DFT-LDA predicts that Ca6Al2O [C2/m] has a N(E) within ~0.2 eV of EF of 0.857 states/eV per atom.